Computed values

Formula	Symmetry	System	Functional	Result
Ag2CdI4	No. 121	(100) biaxial strain, ε = +2.4%	r²SCAN+D4	elastic strain energy 1.845 meV atom⁻¹; avg. in-plane stress (+ = tension) 0.312 GPa
SrCdAsI	R-3m	-1% biaxial strain in the (0001) plane	PET-OMat-S+D3(BJ) (machine-learned potential)	elastic strain energy 1.357 meV atom⁻¹; avg. in-plane stress (+ = tension) -0.694 GPa
KCuO	No. 139	(001) biaxial strain, ε = +1.5%	r2SCAN	elastic strain energy 2.161 meV atom⁻¹; avg. in-plane stress (+ = tension) 1.146 GPa
tetragonal zircon BiVO4	I41/amd	+1.5% uniaxial strain along [001]	revTPSS	elastic strain energy 2.056 meV atom⁻¹; uniaxial tensile stress (negative in compression) 3.131 GPa
Ga2Al5P4Sb3	R3m	+4.5% biaxial strain in the (11-20) plane, other dimensions held	PBEsol	elastic strain energy 44.60 meV atom⁻¹; avg. in-plane stress (+ = tension) 6.079 GPa
ScAlN2	P-4m2	+2% biaxial strain in the (110) plane	AM05	elastic strain energy 4.100 meV atom⁻¹; avg. in-plane stress (+ = tension) 2.638 GPa
AuAg2	No. 12	(001) biaxial strain, ε = -0.75%	EAM (force field)	elastic strain energy 0.806 meV atom⁻¹; avg. in-plane stress (+ = tension) -1.033 GPa
MgBi4O8	No. 2	(001) biaxial strain, ε = -1%	r2SCAN	elastic strain energy 1.668 meV atom⁻¹; avg. in-plane stress (+ = tension) -1.772 GPa
MgCdHg2Se4	No. 121	uniaxial [100] strain of +1.6%	PBEsol	elastic strain energy 0.529 meV atom⁻¹; uniaxial tensile stress (negative in compression) 0.389 GPa
delafossite CuInO2	-	[11-20]–[1-100] shear strain: +2.4%	PET-MAD-S 1.6 (machine-learned potential)	elastic strain energy 1.174 meV atom⁻¹; shear component of the stress tensor 1.174 GPa
AlP	P42/mnm	+3% biaxial strain in the (100) plane	r²SCAN+D3(BJ)-ATM	elastic strain energy 16.56 meV atom⁻¹; avg. in-plane stress (+ = tension) 4.388 GPa
Sc2CS	R3m	-1% biaxial strain in the (0001) plane	vdW-DF	elastic strain energy 2.855 meV atom⁻¹; avg. in-plane stress (+ = tension) -2.908 GPa